Calculated properties

Q: What does optB88-vdW give for Zn substituting for Ir in IrO2 (space group P42/mnm) (1 in 8)?
A: The density of states within about 0.4 eV of the Fermi level is 0.475 states/eV per atom.

Task: estimate the PBEsol+SOC result for a neutral Ni-on-Zr antisite in ZrFeNiSi2 (space group I-4m2) (25-atom cell).
Answer: density of states within about 0.4 eV of the Fermi level 0.651 states/eV per atom

Task: estimate the HSE06 result for Ti3Co5B2 (space group P4/mbm).
Answer: density of states within about 0.4 eV of the Fermi level 0.300 states/eV per atom

Task: estimate the r2SCAN+SOC result for Zr4P3S (space group R-3m).
Answer: density of states within about 0.4 eV of the Fermi level 0.434 states/eV per atom

Task: estimate the HSE06 result for V(C)^{0} in Sc4InGeC2 (space group P-6m2) (32-atom cell).
Answer: density of states within about 0.4 eV of the Fermi level 0.259 states/eV per atom

Q: What does PBEsol give for SrPdCuGe2 (space group I-4m2)?
A: The density of states within about 0.4 eV of the Fermi level is 0.448 states/eV per atom.

Q: What does r²SCAN give for Y substituting for Hf in Hf2Ge (space group I4/mcm) (1 in 16)?
A: The density of states within about 0.4 eV of the Fermi level is 0.455 states/eV per atom.

Q: What does r2SCAN+D3(BJ) give for Ag(Al)^{0} (site 1 of 3) in AgAl6 (space group R-3m) (28-atom cell)?
A: The density of states within about 0.4 eV of the Fermi level is 0.326 states/eV per atom.

Q: What does HSE06 give for P substituting for As (4-fold site) in LaCoNiAs2 (space group Cmme) (1 in 12)?
A: The density of states within about 0.4 eV of the Fermi level is 0.342 states/eV per atom.

Task: estimate the r2SCAN+SOC result for Al(Sn) in Nb4SnC2P (space group P-6m2) (1 in 4).
Answer: density of states within about 0.4 eV of the Fermi level 0.410 states/eV per atom

Task: estimate the r²SCAN result for ScTa3Nb5 (space group Imm2).
Answer: density of states within about 0.4 eV of the Fermi level 1.313 states/eV per atom and energy of mixing from ScNb8 and ScTa8 in the I4/mmm structure 2.990 meV/atom

Q: What does HSE06 give for Si substituting for Pd in PdTe2 (space group P-3m1) (1 in 9)?
A: The density of states within about 0.4 eV of the Fermi level is 0.340 states/eV per atom.

Task: estimate the HSE06 result for BaCa2Al (space group P21/m).
Answer: density of states within about 0.4 eV of the Fermi level 0.710 states/eV per atom

Q: What does HSE03 give for Hf(Nb)^{0} in Hf2Nb2CN3 (space group P4/mmm) (32-atom cell)?
A: The density of states within about 0.4 eV of the Fermi level is 0.342 states/eV per atom.

Task: estimate the r2SCAN+SOC result for Pb(Ni) in HfNi2Si2 (space group I4/mmm) (25% Pb).
Answer: density of states within about 0.4 eV of the Fermi level 0.326 states/eV per atom

Task: estimate the r2SCAN+SOC result for Si substituting for Al (4-fold site) in Ba4CaInAl5 (space group P-6m2) (1 in 20).
Answer: density of states within about 0.4 eV of the Fermi level 0.529 states/eV per atom

Task: estimate the HSE12s result for Al(Ni) in HfNbNiGe2 (space group C2/m) (1 in 6).
Answer: density of states within about 0.4 eV of the Fermi level 0.325 states/eV per atom

Task: estimate the HISS result for WCrMn4 (space group F-43m).
Answer: density of states within about 0.4 eV of the Fermi level 0.653 states/eV per atom

Task: estimate the AM05 result for a neutral Al interstitial in Mg14CuAl (space group P-6m2) (48-atom cell).
Answer: density of states within about 0.4 eV of the Fermi level 0.386 states/eV per atom

Task: estimate the r²SCAN result for a neutral Al vacancy (site 1 of 2) in Ti5CuAl4 (space group P4/mmm) (40-atom cell).
Answer: density of states within about 0.4 eV of the Fermi level 0.857 states/eV per atom

Task: estimate the r²SCAN result for La(i)^{0} in La6IrTe2 (space group P31m) (27-atom cell).
Answer: density of states within about 0.4 eV of the Fermi level 0.914 states/eV per atom

Task: estimate the HSE06 result for Cu(Co) in CoNi3Al4 (space group C2/m) (1 in 4).
Answer: density of states within about 0.4 eV of the Fermi level 0.233 states/eV per atom, spin polarisation near the Fermi level -1.43 %, net spin moment of the cell 5.118 μB and largest spin moment on one atom 1.513 μB

Task: estimate the r2SCAN+rVV10 result for Pt substituting for Au (14-fold site) in Ca4Au3Sb (space group I4/mmm) (1 in 12) (remark: doubtful).
Answer: density of states within about 0.4 eV of the Fermi level 0.420 states/eV per atom

Task: estimate the optB86b-vdW result for CuPdAu10 (space group C2/m).
Answer: density of states within about 0.4 eV of the Fermi level 0.322 states/eV per atom

Task: estimate the PBEsol result for Ag substituting for Zn in CaRhZn (space group C2/m) (1 in 12) (remark: doubtful: it relaxed to a cell whose proportions differ from the given one's by over 8%).
Answer: density of states within about 0.4 eV of the Fermi level 0.583 states/eV per atom

Q: What does r²SCAN give for MoCr2 (space group P63/mmc)?
A: The density of states within about 0.4 eV of the Fermi level is 1.241 states/eV per atom.

Q: What does LDA give for Fe(Cr) in CrAu5 (space group Cmmm) (1 in 4)?
A: The density of states within about 0.4 eV of the Fermi level is 0.510 states/eV per atom, the net spin moment of the cell is 1.175 μB and the largest spin moment on one atom is 3.637 μB.

Q: What does N12 give for V(Al)^{0} in Hf2Zr2Al3 (space group Cmmm) (28-atom cell)?
A: The density of states within about 0.4 eV of the Fermi level is 0.676 states/eV per atom.

Task: estimate the rVV10 result for As(Se) in Zr3Se2Te4 (space group P-3m1) (1 in 8).
Answer: density of states within about 0.4 eV of the Fermi level 0.290 states/eV per atom

Task: estimate the PBEsol result for Sc8Ru2ZnCu (space group I4/mmm).
Answer: density of states within about 0.4 eV of the Fermi level 1.074 states/eV per atom, energy of mixing from Sc4RuZn and Sc4RuCu in the P4/mmm structure 6.460 meV/atom and highest zone-centre vibration of the computed cell 287.1 cm⁻¹

Task: estimate the r2SCAN+rVV10 result for Mg14SiSb (space group P-6m2).
Answer: density of states within about 0.4 eV of the Fermi level 0.340 states/eV per atom

Q: What does PBEsol give for V(Ta)^{0} in Zr3TaC2N2 (space group R-3m) (32-atom cell)?
A: The density of states within about 0.4 eV of the Fermi level is 0.259 states/eV per atom.